Calculated properties

## Ca2Pd5Cu2Ge [P4/mbm]
r²SCAN results
⟨q_Bader⟩(Ca): 1.38 e
⟨q_Bader⟩(Pd): -0.55 e
⟨q_Bader⟩(Cu): -0.08 e
⟨q_Bader⟩(Ge): 0.12 e

## AgIn [P2_1/m]
r²SCAN results
unscreened Drude plasma frequency ħω_p: 7.54 eV
smallest principal value of unscreened ħω_p: 6.68 eV
energy of the lowest-lying plasmon: 10.07 eV
LSPR quality factor −ε′/ε″ (λ = 633 nm): 1.1
percentage of solar radiation absorbed by an opaque slab: 19 %
luminous transmittance of a 10 nm thick film: 17 %

## BaPt2SnBi [P2_1/m]
r2SCAN+rVV10 results
ΔH_f: -0.80 eV atom⁻¹

## Mg3Cr2Si3O12 [Ia-3d]
r2SCAN+U results
Bader volume averaged over Mg sites: 5.1 Å^3
Bader volume averaged over Cr sites: 7.3 Å^3
Bader volume averaged over Si sites: 2.8 Å^3
Bader volume averaged over O sites: 13.1 Å^3

## PrSbO4 [P2_1/c]
r2SCAN shifted to the HSE06 gap results
remark: 4f levels left out
optical absorption edge at 1 μm⁻¹ (direct transitions only): 4.36 eV
calculated blueshift of the absorption onset from the bandgap: 0.28 eV
optical absorption edge at 10 μm⁻¹ (direct transitions only): 5.12 eV
coefficient of direct absorption for 589 nm light: 0.00 per μm
ideal solar cell efficiency η (thickness L = 0.5 μm, direct absorption): 0.0 %

## ordered Cs0.75K0.25Cl [Cmmm]
r2SCAN+rVV10 results
cesium 5p occupation number per atom: 6.0
occupied Cs 5p band center relative to the valence band maximum: -5.88 eV
potassium 3p occupation number per atom: 6.0
occupied K 3p band center relative to the valence band maximum: -11.20 eV
chlorine 3p occupation number per atom: 5.8
occupied Cl 3p band center relative to the valence band maximum: -0.40 eV

## Sr2CoN [P4/mmm]
r2SCAN+rVV10 results
cobalt 3d occupation number per atom: 7.7
band center ε_3d − E_F of occupied Co states: -2.37 eV
nitrogen 2p occupation number per atom: 4.5
band center ε_2p − E_F of occupied N states: -4.45 eV

## Ta2Ru3Rh3 [Pmmm]
r²SCAN results
interband ε_2 at 0.5 eV: 78
interband ε_2 at 0.75 eV: 43
interband ε_2 at 1 eV: 35
interband ε_2 at 1.25 eV: 34
interband ε_2 at 1.5 eV: 30
interband ε_2 at 2 eV: 29